We ran r2SCAN on an O atom (bonded to 1 Ga and 2 Zn at 1.79 to 1.94 Å) in amorphous In-Ga-Zn oxide (In:Ga:Zn = 1:3:6) (defect-free, quenched sample 6) (remark: such values missed their lab check; a learned potential made the glass) and found that its NQCC C_Q for ¹⁷O is -4.17 MHz and its electric field gradient asymmetry parameter is 0.89. When an O atom (bonded to 3 In and 1 Zn; 2.89 Å from the defect) at interstitial H (charge +1; as a hydroxyl; nearest metals In at 2.6 Å, Zn at 2.7 Å, In at 2.8 Å, In at 2.8 Å and Ga at 2.9 Å) in amorphous oxide with a metal composition of In:Ga:Zn = 5:1:6 is calculated with r2SCAN (remark: such values missed their lab check; a learned potential made the glass), the NQCC C_Q for ¹⁷O is 1.73 MHz and the electric field gradient asymmetry parameter is 0.27. When an O atom (bonded to 2 In and 1 Ga; 3.23 Å from the defect) at an O vacancy (charge +2; the missing O was bonded to 2 In and 2 Ga; nearest metals Ga at 2.1 Å, In at 2.3 Å, Ga at 2.4 Å, In at 2.7 Å and Ga at 3.3 Å) in amorphous oxide with a metal composition of In:Ga:Zn = 2:3:1 is calculated with HSE06 on r2SCAN geometries (remark: such values missed their lab check; a learned potential made the glass), the NQCC C_Q for ¹⁷O is 4.07 MHz. We ran HSE06 on r2SCAN geometries on an O atom (bonded to 1 Ga and 3 Zn; 3.50 Å from the defect) at interstitial H (charge -1; as H on metal; nearest metals Zn at 1.6 Å, In at 1.9 Å, Zn at 2.4 Å, Zn at 2.5 Å and Ga at 2.9 Å) in amorphous oxide with a metal composition of In:Ga:Zn = 2:1:3 (remark: such values missed their lab check; a learned potential made the glass; usually not the lowest form at this charge) and found that its NQCC C_Q for ¹⁷O is 2.43 MHz.